CoSi (cobalt monosilicide) [P2₁3, no. 198], interstitial B atom, energetically preferred site, B with 3 Si and 4 Co neighbors
functional: r2SCAN
d_min(B-Si): 1.95 Å
d_min(B-Co): 1.98 Å
distance between the B atom and the closest Si site of the perfect lattice: 1.64 Å

Pd₂Si (palladium silicide) [P6̄2m, no. 189], interstitial B atom, energetically preferred site, B with 2 Si and 3 Pd neighbors
functional: r2SCAN
d_min(B-Si): 2.10 Å
d_min(B-Pd): 2.15 Å
distance between the B atom and the closest Si site of the perfect lattice: 1.75 Å